DFT results

* high quartz (SiO₂): GGA-PBEsol relative total energy (P6322 phase taken as zero) 4.64 meV per atom
* PbCd₂Te₃ in No. 156: LAK enthalpy of formation -0.51 eV atom⁻¹
* InGa₂Al₂Sb₅ in No. 160, +5.4% shear strain between [11-20] and [1-100]: GGA-PBEsol mean nearest-neighbour distance 2.664 Å, shortest In–X distance (X in the first shell) 2.749 Å, longest In bond length in the first coordination shell 2.814 Å
* ordered Cd₀.₇₅Zn₀.₂₅Se in No. 4: Stillinger-Weber (force field) (remark: without LO-TO splitting) highest-frequency Γ mode without LO–TO splitting 310 cm-1
* AgCuS in No. 63, +1.5% biaxial strain in the (100) plane: GGA-PBEsol (remark: doubtful) ε⊥ (normal to the (100) plane) -1.377 %
* TiCo6Si2Ge4 in P-6m2: GGA-PBE (remark: doubtful: it includes the strain energy of another functional's geometry) enthalpy of formation -0.30 eV atom⁻¹
* ordered Ga₀.₅Al₀.₅Sb in No. 115: rSCAN average volume per atom 29.1 Å³ per atom
* ordered InSe₀.₇₅S₀.₂₅ in No. 156, +0.75% biaxial strain in the (0001) plane: PBE+D3(BJ) harmonic mean of the directional hole effective masses 0.126 m₀, elastic strain energy 0.526 meV per atom, ⟨σ∥⟩ (tension positive) 0.579 GPa